Computed values

Within PBEsol, LuNi2 (space group Fd-3m) (on the lattice of ScNi2) is found to have a total magnetic moment per atom of 0.00 μ_B/atom.
In experiments on KCN (cubic, Fm-3m) at ambient pressure, the refractive index is 1.41 (at 589 nm). KCN (space group Cc) (at 1 GPa) was studied in mTASK, where its threshold energy for strong absorption (10 per micrometer) equals 8.481 eV, its reflectance at 589 nm equals 3.068 %, its index of refraction n for 589 nm light equals 1.425, its Im(ñ) at 589 nm equals 0.000, its index of refraction n for 193 nm light equals 1.549 and its Im(ñ) at 193 nm equals 0.000.
hafnium zirconium sulfide (HfZrS4) (space group P-3m1) was studied in r²SCAN+D3(BJ), where its CBM effective mass equals 0.79 m₀.
Within TASK, PbCd2SSe2 (space group Cm) (in the unit cell of HgCd2SSe2) is found to have a direction-averaged hole mass m_h (harmonic mean) of 1.000 m₀.
the Pt-Ir-Cu-Al compound Pt3Ir2CuAl6 (space group Cmmm) was studied in PET-OMat-S (machine-learned potential), where its modulus of rigidity (Hill average) equals 59.58 GPa, its Young's modulus E in the Hill approximation equals 161.1 GPa, its Voigt-Reuss-Hill Poisson ratio ν_VRH equals 0.352, its isotropic aggregate V_P equals 4.729 km/s, its shear sound speed (polycrystalline) equals 2.260 km/s and its elastic Debye temperature θ_D equals 312.6 K.
Within r²SCAN, zirconium titanium cobalt germanide (Zr3TiCo4Ge4) (space group Pm) (uniaxial strain ε = +2.4% along [100]) is found to have a V/N of 15.1 Å³/atom.
BaIn2O4 (space group R-3m) was studied in vdW-DF2, where its single-crystal elastic constant C33 equals 157.5 GPa, its single-crystal elastic constant C44 equals 36.16 GPa and its Voigt-Reuss-Hill Poisson ratio ν_VRH equals 0.349.
Within r²SCAN+D3(BJ), hafnium zirconium sulfide (HfZr5S6) (space group P-62m) is found to have a formation energy of -1.65 eV/atom.
MgPb4SSe4 (space group I4/m) (-0.5% isotropic strain within the (001) plane) was studied in GLLB-SC, where its CBM effective mass equals 0.23 m₀.
Within AM05, lanthanum carbide (LaC2) (space group Fm-3m) is found to have an electronic DOS in a window of about ±0.2 eV centered on the Fermi energy of 0.888 states/eV per atom and an average electron speed at the Fermi level of 5.109 10⁵ m/s.
Within r²SCAN+D4, C2H12Ga2N2 (space group P21/c) (at 2 GPa) is found to have a V/N of 8.3 Å³/atom.
Hf2ZrSe3Te3 (space group P3m1) (in the unit cell of Hf2TiSe3Te3) was studied in MS1, where its electronic DOS in a window of about ±0.2 eV centered on the Fermi energy equals 0.237 states/eV per atom.